Calculated properties

Calculations on Be on Hf's site in monoclinic HfO2 (space group P21/c) (net spin 0 μB at charge 0 and 1 μB at charge -1, in a metastable form at charge -1) with HSE06 + one-dimensional multiphonon theory (remark: it has rearranged away from the named sites; the same atoms are lower as another defect; one charge is never the lowest (negative U); the carrier changes its orbital on the way; one vibration describes it poorly; the host also self-traps holes; other routes probably dominate; such values missed their lab check badly, and real capture can be far faster) yield a σp (direct multiphonon, 300 K, q = -1) of 1.1e-23 cm², a σp (direct multiphonon, 450 K, q = -1) of 4.2e-21 cm², a hole capture coefficient Cp at 300 K by direct multiphonon capture, initial charge state -1 of 7.3e-17 cm³/s and an Ea(σp) near 300 K, q = -1 before capture of 0.45 eV.
Calculations on Ni(Si) in c-Si (total magnetic moment 1 μB for q = -1 and 2 μB for q = -2) with DD-r2SCAN + one-dimensional multiphonon theory with HSE06 coupling (remark: the spin is unsure; such values missed their lab check badly, and real capture can be far faster) yield a σn (direct multiphonon, 300 K, q = -1) of 2.7e-17 cm².
Calculations on the Si(Ga)-V(O) associate in InGaZnO4 (space group P2/m) (cation-ordered structure, O site coordinated by 2 Ga + 2 Zn, average distance 1.99 Å, total magnetic moment 1 μB for q = +2 and 0 μB for q = +1, metastable configuration for q = +2) with HSE06 + one-dimensional multiphonon theory (remark: one charge is never the lowest (negative U); the pair isn't bound at some charges; from an extrapolated curve; near or past the s-wave limit, so it only shows fast capture; such values missed their lab check badly, and real capture can be far faster) yield a σn (direct multiphonon, 300 K, q = +2) of 5e-12 cm², a σn (direct multiphonon, 150 K, q = +2) of 9.6e-12 cm², a σn (direct multiphonon, 450 K, q = +2) of 3.2e-12 cm², a nonradiative electron capture coefficient at 300 K, direct multiphonon emission, for a center initially in charge state +2 of 0.00012 cm³/s and an activation energy of the electron capture cross-section near 300 K, charge state +2 of -0.03 eV.
Calculations on Ni(Si) in 4H-SiC (hexagonal Si site, spin moment 3 μB in charge state -1 and 2 μB in charge state -2) with r2SCAN + one-dimensional multiphonon theory with HSE06 coupling (remark: such values missed their lab check badly, and real capture can be far faster) yield a σn (direct multiphonon, 300 K, q = -1) of 9.6e-18 cm².
With HISS + one-dimensional multiphonon theory with HSE06 coupling, we obtain for interstitial Ru in wurtzite GaN (space group P63mc) (net spin 1 μB at charge +1 and 0 μB at charge 0, in a metastable form at charge +1) (remark: one charge is never the lowest (negative U); the spin is unsure; other routes probably dominate; such values missed their lab check badly, and real capture can be far faster) a σn (direct multiphonon, 300 K, q = +1) of 1.4e-16 cm².
Calculations on Fe(i) in β-Si3N4 (M_tot = 2 μ_B at q = 0, M_tot = 3 μ_B at q = -1, metastable state at q = 0) with HSE06 + one-dimensional multiphonon theory (remark: a lower electronic state was found; from an extrapolated curve; other routes probably dominate; depends on where the coupling is taken; such values missed their lab check badly, and real capture can be far faster) yield a σp (direct multiphonon, 300 K, q = -1) of 8e-19 cm², a σp (direct multiphonon, 150 K, q = -1) of 4.6e-19 cm², a σp (direct multiphonon, 450 K, q = -1) of 2.2e-18 cm², a hole capture coefficient Cp at 300 K by direct multiphonon capture, initial charge state -1 of 9.3e-12 cm³/s and an Ea(σp) near 300 K, q = -1 before capture of 0.05 eV.